{"compound": "ZnO–In₂O₃–Ga₂O₃ glass (60.1 mol% ZnO, 21 mol% In₂O₃, 18.9 mol% Ga₂O₃)", "method": "r2SCAN+rVV10", "remark": "a learned potential made the glass; this method failed its lab check; its conductivities tend to be low", "vibrational thermal conductivity at 100 K in the Allen–Feldman model [W m⁻¹ K⁻¹]": 0.465, "vibrational thermal conductivity at 150 K in the Allen–Feldman model [W m⁻¹ K⁻¹]": 0.602, "vibrational thermal conductivity at 200 K in the Allen–Feldman model [W m⁻¹ K⁻¹]": 0.693, "vibrational thermal conductivity at 250 K in the Allen–Feldman model [W m⁻¹ K⁻¹]": 0.754, "vibrational thermal conductivity at 400 K in the Allen–Feldman model [W m⁻¹ K⁻¹]": 0.846, "vibrational thermal conductivity at 500 K in the Allen–Feldman model [W m⁻¹ K⁻¹]": 0.873}
{"compound": "In₂O₃–Ga₂O₃ glass (68 mol% In₂O₃, 32 mol% Ga₂O₃)", "method": "r2SCAN+rVV10", "remark": "a learned potential made the glass; this method failed its lab check; its conductivities tend to be low", "vibrational thermal conductivity at 100 K in the Allen–Feldman model [W m⁻¹ K⁻¹]": 0.438, "vibrational thermal conductivity at 150 K in the Allen–Feldman model [W m⁻¹ K⁻¹]": 0.570, "vibrational thermal conductivity at 200 K in the Allen–Feldman model [W m⁻¹ K⁻¹]": 0.659, "vibrational thermal conductivity at 250 K in the Allen–Feldman model [W m⁻¹ K⁻¹]": 0.720, "vibrational thermal conductivity at 400 K in the Allen–Feldman model [W m⁻¹ K⁻¹]": 0.812, "vibrational thermal conductivity at 500 K in the Allen–Feldman model [W m⁻¹ K⁻¹]": 0.840}
{"compound": "amorphous As39Sb24Se37", "method": "r2SCAN+rVV10", "remark": "a learned potential made the glass; this method failed its lab check; its conductivities tend to be low", "vibrational thermal conductivity at 600 K in the Allen–Feldman model [W m⁻¹ K⁻¹]": 0.161}
{"compound": "(Al₂O₃)₀.₆₄(Y₂O₃)₀.₃₆ glass", "method": "r2SCAN+rVV10", "remark": "a learned potential made the glass; this method failed its lab check; its conductivities tend to be low", "vibrational thermal conductivity at 600 K in the Allen–Feldman model [W m⁻¹ K⁻¹]": 1.23}